Calculated properties

compound  symmetry  theory  result
ordered Al0.25In0.75P  No. 215  PET-MAD-S 1.6 (machine-learned potential)  average volume per atom 24 Å³ per atom
Be1 In2 N4 Si1  No. 121  PBEsol on HSE06 bands with spin–orbit coupling  electron mobility averaged over all directions at 300 K 566.1 cm²/(V s); mobility of electrons within the basal plane at T = 300 K 560.0 cm²/(V s); electron mobility parallel to c at 300 K 578.4 cm²/(V s); directionally averaged hole mobility at 300 K 45.56 cm²/(V s); hole mobility in the ab plane at 300 K 42.10 cm²/(V s); 300 K hole mobility along the crystallographic c axis 52.47 cm²/(V s)
Hf1 O6 Pt2  No. 162  DFT-PBEsol  directionally averaged long-wavelength refractive index 2.838
Sc3Ni2Zn  P4/mmm  DFT-r2SCAN  lowest Γ-point phonon frequency excluding acoustic modes (imaginary reported as negative) 93.68 cm^-1